First-principles data

wurtzite-structure Al<sub>0.83</sub>Sc<sub>0.17</sub>N with 2.08% of its cation sites occupied by In, unstressed single-domain crystal, disorder represented by a single Al<sub>39</sub>Sc<sub>8</sub>InN<sub>48</sub> quasirandom cell by HSE06 (remark: not checked against measurements) → piezoelectric coefficient e<sub>33</sub> 1.91 C m⁻², piezoelectric coefficient e<sub>31</sub> -0.67 C m⁻², piezoelectric coefficient e<sub>15</sub> -0.30 C m⁻², piezoelectric stress constant e<sub>31</sub>,f of a clamped thin film -1.50 C m⁻²
polar orthorhombic (Pca21) HfO2 with Sb on 18.8% of the cation sites and compensating vacancies on 4.69% of the O sites, stress-free, one quasi-random Hf26Sb6O61 cell, single domain, axis 1 the long one and 3 along the polarization as counted from fluorite by LDA (remark: not checked against measurements) → piezoelectric coefficient e<sub>33</sub> -1.08 C m⁻², piezoelectric coefficient e<sub>31</sub> -1.43 C m⁻², piezoelectric coefficient e<sub>32</sub> -1.25 C m⁻², piezoelectric coefficient e<sub>15</sub> -0.36 C m⁻², piezoelectric coefficient e<sub>24</sub> 0.47 C m⁻²
polar Pca2₁ Hf<sub>0.5</sub>Zr<sub>0.5</sub>O<sub>2</sub> containing Sc on 12.5% of cation sites together with compensating O-site vacancies on 3.12% of O sites, no applied stress, random alloy modelled by one Hf<sub>14</sub>Zr<sub>14</sub>Sc<sub>4</sub>O<sub>62</sub> SQS, single-domain, axis convention: 1 the longest axis, 3 parallel to P on the fluorite-referenced branch by PBEsol (remark: not checked against measurements; functionals disagree widely) → piezoelectric coefficient e<sub>33</sub> -0.34 C m⁻²
Sc- and Ta-codoped o-ZrO<sub>2</sub> (Pca2₁), Sc at 3.12% and Ta at 3.12% of the cation sublattice, no applied stress, random alloy modelled by one Zr<sub>30</sub>ScTaO<sub>64</sub> SQS, single-domain, axis convention: 1 the longest axis, 3 parallel to P on the fluorite-referenced branch by PBEsol (remark: not checked against measurements) → piezoelectric coefficient e<sub>33</sub> -1.54 C m⁻², piezoelectric coefficient e<sub>31</sub> -1.65 C m⁻², piezoelectric coefficient e<sub>32</sub> -1.80 C m⁻², piezoelectric coefficient e<sub>15</sub> -0.28 C m⁻², piezoelectric coefficient e<sub>24</sub> 0.78 C m⁻²
wurtzite Zn0.67Mg0.33O with Li on 8.33% of the cation sites and compensating vacancies on 4.17% of the O sites, stress-free, one quasi-random Zn28Mg16Li4O46 cell, single domain by r2SCAN (remark: not checked against measurements) → piezoelectric coefficient e<sub>33</sub> 1.39 C m⁻², piezoelectric coefficient e<sub>31</sub> -0.54 C m⁻², piezoelectric coefficient e<sub>15</sub> -0.42 C m⁻², piezoelectric stress constant e<sub>31</sub>,f of a clamped thin film -1.29 C m⁻²
wurtzite-structure ZnO with 50% of its cation sites occupied by Mg, single-domain (0001) epitaxial film, -1% biaxial strain, alloy modeled by one Zn<sub>24</sub>Mg<sub>24</sub>O<sub>48</sub> SQS by LDA (remark: not checked against measurements) → piezoelectric coefficient e<sub>33</sub> 1.38 C m⁻², piezoelectric coefficient e<sub>31</sub> -0.71 C m⁻², piezoelectric coefficient e<sub>15</sub> -0.53 C m⁻², piezoelectric stress constant e<sub>31</sub>,f of a clamped thin film -1.44 C m⁻²
calcium- and vanadium-codoped wurtzite AlN, with 8.33% and 4.17% of cation sites occupied, respectively, unstressed single-domain crystal, disorder represented by a single Al<sub>42</sub>Ca<sub>4</sub>V<sub>2</sub>N<sub>48</sub> quasirandom cell by PBEsol (remark: not checked against measurements) → piezoelectric coefficient e<sub>33</sub> 1.67 C m⁻², piezoelectric coefficient e<sub>31</sub> -0.60 C m⁻², piezoelectric coefficient e<sub>15</sub> -0.33 C m⁻², piezoelectric stress constant e<sub>31</sub>,f of a clamped thin film -1.28 C m⁻²
wurtzite-type Al<sub>0.67</sub>Sc<sub>0.33</sub>N substituted with calcium on 6.25% of the cation sites and compensating nitrogen vacancies on 2.08% of the nitrogen sites, unstressed single-domain crystal, disorder represented by a single Al<sub>29</sub>Sc<sub>16</sub>Ca<sub>3</sub>N<sub>47</sub> quasirandom cell by r2SCAN (remark: not checked against measurements) → piezoelectric coefficient e<sub>33</sub> 2.43 C m⁻², piezoelectric coefficient e<sub>31</sub> -0.58 C m⁻², piezoelectric coefficient e<sub>15</sub> -0.31 C m⁻², piezoelectric stress constant e<sub>31</sub>,f of a clamped thin film -2.03 C m⁻²
C-alloyed polar Pca2₁ HfO<sub>2</sub> with C on 3.12% of cation sites, no applied stress, random alloy modelled by one Hf<sub>31</sub>CO<sub>64</sub> SQS, single-domain, axis convention: 1 the longest axis, 3 parallel to P on the fluorite-referenced branch by r2SCAN (remark: not checked against measurements) → piezoelectric coefficient e<sub>33</sub> -0.97 C m⁻², piezoelectric coefficient e<sub>31</sub> -1.68 C m⁻², piezoelectric coefficient e<sub>32</sub> -1.31 C m⁻², piezoelectric coefficient e<sub>15</sub> -0.28 C m⁻², piezoelectric coefficient e<sub>24</sub> 0.51 C m⁻²
wurtzite Al0.75Sc0.25N with Hf on 6.25% of the cation sites and compensating vacancies on 2.08% of the cation sites, (0001) film at 0% biaxial strain, one quasi-random Al32Sc12Hf3N48 cell, single domain by r²SCAN+rVV10 (remark: not checked against measurements) → piezoelectric coefficient e<sub>33</sub> 2.72 C m⁻², piezoelectric coefficient e<sub>31</sub> -0.68 C m⁻², piezoelectric coefficient e<sub>15</sub> -0.21 C m⁻², piezoelectric stress constant e<sub>31</sub>,f of a clamped thin film -2.26 C m⁻²
polar Pca2₁ Hf<sub>0.5</sub>Zr<sub>0.5</sub>O<sub>2</sub> containing Ba on 6.25% of cation sites together with compensating O-site vacancies on 3.12% of O sites, biaxially strained (+2%) (001) film, one Hf<sub>15</sub>Zr<sub>15</sub>Ba<sub>2</sub>O<sub>62</sub> special quasi-random supercell, monodomain state, direction 1 the long axis and direction 3 the polar axis, with P measured from fluorite by LDA (remark: not checked against measurements) → piezoelectric coefficient e<sub>33</sub> -2.20 C m⁻², piezoelectric coefficient e<sub>31</sub> -2.15 C m⁻², piezoelectric coefficient e<sub>32</sub> -2.17 C m⁻², piezoelectric coefficient e<sub>15</sub> -0.52 C m⁻², piezoelectric coefficient e<sub>24</sub> 0.38 C m⁻²
Y- and Ta-codoped o-HfO<sub>2</sub> (Pca2₁), Y at 6.25% and Ta at 6.25% of the cation sublattice, biaxially strained (0%) (001) film, one Hf<sub>28</sub>Y<sub>2</sub>Ta<sub>2</sub>O<sub>64</sub> special quasi-random supercell, monodomain state, direction 1 the long axis and direction 3 the polar axis, with P measured from fluorite by r2SCAN (remark: not checked against measurements) → piezoelectric coefficient e<sub>33</sub> -1.31 C m⁻², piezoelectric coefficient e<sub>31</sub> -1.93 C m⁻², piezoelectric coefficient e<sub>32</sub> -1.47 C m⁻², piezoelectric coefficient e<sub>15</sub> -0.29 C m⁻², piezoelectric coefficient e<sub>24</sub> 0.66 C m⁻²